{"formula": "Ge1 N2 O1 Si1", "sg": "Cc", "case": "neutral N self-interstitial (N_i), 30-site supercell", "xc": "LDA", "maximum change in position of a host atom [angstrom]": 1.454}
{"formula": "ordered Ge1.5Si1.5N4", "sg": "P-6", "case": "neutral Ge self-interstitial (Ge_i), 28-site supercell", "xc": "PBEsol", "maximum change in position of a host atom [angstrom]": 0.080}
{"formula": "Al4 Cu3", "sg": "C2/m", "case": "neutral B at an interstitial site (B_i), 35-site supercell", "xc": "PBE", "maximum change in position of a host atom [angstrom]": 0.413}
{"formula": "face-centered cubic palladium", "case": "neutral Pd self-interstitial (Pd_i), 27-site supercell", "xc": "r²SCAN", "maximum change in position of a host atom [angstrom]": 0.371}
{"formula": "Ca1 F4 Zn1", "sg": "C2/c", "case": "neutral Cu at an interstitial site (Cu_i), 24-site supercell", "xc": "r²SCAN", "maximum change in position of a host atom [angstrom]": 0.859}
{"formula": "Co1 Fe1 Ni1", "sg": "I4mm", "case": "neutral C at an interstitial site (C_i), 27-site supercell", "xc": "PBE", "maximum change in position of a host atom [angstrom]": 0.117}
{"formula": "ordered Mg0.5Zn0.5Se", "sg": "P3m1", "case": "neutral Mg self-interstitial (Mg_i), 36-site supercell", "xc": "PBE", "maximum change in position of a host atom [angstrom]": 0.230}
{"formula": "ordered Si1.5Ge0.5C", "sg": "P2_1", "case": "neutral Li at an interstitial site (Li_i), 24-site supercell", "xc": "r²SCAN", "maximum change in position of a host atom [angstrom]": 0.107}
{"formula": "rock-salt zinc(II) oxide", "case": "neutral Li at an interstitial site (Li_i), 32-site supercell", "xc": "r²SCAN", "maximum change in position of a host atom [angstrom]": 0.311}
{"formula": "Al1 As2 In2 N1", "sg": "Imm2", "case": "neutral Al vacancy (V_Al), 30-site supercell", "xc": "r²SCAN", "maximum change in position of a host atom [angstrom]": 0.765}
{"formula": "Nb1 O4 Zr1", "sg": "P-4m2", "case": "neutral O vacancy (V_O) (next to 2 Zr), 24-site supercell", "xc": "PBE", "maximum change in position of a host atom [angstrom]": 0.180}
{"formula": "Ag1 Cl3 Li2", "sg": "Immm", "case": "neutral Ag self-interstitial (Ag_i), 30-site supercell", "xc": "PBEsol", "maximum change in position of a host atom [angstrom]": 0.712}